First-principles data

TiRe(111)/Sn2S3(001) junction
functional: r2SCAN+rVV10
remark: this method failed a lab check: work of separation
interface separation energy: 3.05 J/m²

P21/m ZrTe3(001) on P63/mmc NiSb(10-11)
functional: r2SCAN+rVV10
interface separation energy: 1.43 J/m²
smallest cross-interface atomic separation: 2.44 Å
work function of ZrTe3 minus that of NiSb: 0.36 eV

largely disordered NiTa electrode on amorphous HfO2
functional: r2SCAN with HSE06 band edges
remark: a learned potential made the glass; doubtful
hole injection barrier: 4.025 eV

amorphous B2O3 on GaN
functional: r2SCAN with hybrid band edges
remark: a learned potential made the glass
valence band offset ΔEv (positive if lower in B2O3): 2.54 eV